Computed values

Hf$_{4}$BN$_{2}$ in R-3m | r2SCAN | net magnetic moment μ: 0.0 μB per atom
Sc3VO6 in Ia-3 | r2SCAN+U+rVV10 | E$_{f}$: -3.6 eV per atom